Calculated properties

When Se2SiO6 [P21/c, monoclinic] is calculated with LDA, the E_f is -1.7 eV/atom.
We ran GGA-PBEsol on AlBN2 [Pmc21, orthorhombic] and found that its distance from Al to its farthest first-shell neighbor is 1.891 angstrom.
We ran GGA-PBE on Cr12Fe11C6 [Fm-3m, cubic] and found that its E_f is 0.0 eV/atom.
When tetrataenite (NiFe) ([001] axis strained uniaxially by -0.75%) is calculated with CHGNet 0.3.0 (machine-learned potential), the lowest zone-center optical phonon frequency (negative if imaginary) is 121.3 cm^-1.
When AlBP2 [P-6m2, hexagonal] (at 4.5 gigapascals) is calculated with r²SCAN, the D(E) averaged from about 0.4 eV below to about 0.4 eV above E_F is 0.268 states/eV per atom.
When NaBr2F [P4/mmm] (at 0.5 GPa) is calculated with PBEsol0, the calculated lowest direct band-gap energy E_dir is 2.475 eV.
When TaNb2N3 [P-6m2, hexagonal] is calculated with rSCAN, the D(E) averaged from about 0.2 eV below to about 0.2 eV above E_F is 0.072 states/eV per atom.
When ordered W0.5Mo0.5Se2 [P-6m2, hexagonal] ((0001)-plane biaxial strain: +2.25%) is calculated with PET-OMAD-S+D3(BJ) (machine-learned potential), the cell volume per atom is 19 A^3/atom.